First-principles data

Ga dangling bond back-bonded to three N atoms near the interface of SiO2 on the polar faces of Al0.25Ga0.75N, 0.6 Å into the Al0.25Ga0.75N from interface 1, the metal face, (0001), of Al0.25Ga0.75N against SiO2, total charge 0, reaction: among the atoms of Ga-H + H′2, a step that breaks Ga-H and H-H and forms Ga-O and H-H by HSE06 hybrid DFT (remark: one path at one site in one model; a more direct path may be much lower; the H2 is bound to the site; not checked against measurements) → relative energy of the transition structure (zero: neutral passivated defect alone + gaseous H2) 0.39 eV